Computed values

* MnFePtNi (P4mm), +1.5% biaxial strain in the (100) plane: DFT (LDA) net magnetization 0.0 μB per atom
* YCu2Er (Fm-3m), on the lattice of YCu2In: DFT-r2SCAN net magnetization 0.7 μB per atom
* AgF6K2Ni (#225): DFT-PBEsol net magnetization 0.1 μB per atom
* FeH2MnO4 (#26), -0.5% uniaxial strain along [010]: DFT-PBEsol net magnetization 0.1 μB per atom
* Co15Al4 (P4/mmm): LAK net magnetization 1.3 μB per atom
* MnFeP2Se6, sheet: DFT-HSE06 net magnetization 0.5 μB per atom
* B2 CuTi: DFT-HSE06 (remark: doubtful) net magnetization 0.6 μB per atom
* HfO4V (#115): RPBE net magnetization 0.2 μB per atom
* L12 Fe3Ni (#221), -0.5% uniaxial strain along [001]: WC net magnetization 1.4 μB per atom
* CrO4S (#62): DFT-r2SCAN net magnetization 0.0 μB per atom
* F2Fe2OS2Sr2 (#139): DFT-PBE net magnetization 0.9 μB per atom
* MnFeNi2 (Pmmm), -3.6% uniaxial strain along [001]: DFT-PBE net magnetization 1.8 μB per atom
* BiSe4V (#187): MS2 net magnetization 0.2 μB per atom
* Bi2FeO6Ru (#146): AM05 net magnetization 0.4 μB per atom
* B2 CoFe: DFT (LDA) net magnetization 2.2 μB per atom [experiment: saturation moment per atom = 2.5 μB (ordered CsCl type, 298 K, atomically ordered, approximate value)]
* Co2NiPd (#65): DFT (LDA) net magnetization 1.1 μB per atom